- intermediate in the gas-phase oxidative addition of N$_2$H$_4$ to CoCl$_2$ to give Co(NH$_2$)$_2$Cl$_2$, quartet, with both the old and the new bonds: ωB97X-D3(BJ) length of the N-N bond cleaved in the reaction 1.44 Å, Mayer index for the N–N bond that undergoes scission 0.98, Co–N distance for the shorter bond formed in the reaction 2.14 Å, Mayer bond order (MBO) of the shorter Co–N bond made in the reaction 0.30, Co–N bond length (longer bond formed by the reaction) 2.15 Å, MBO of the longer Co–N bond formed by the reaction 0.29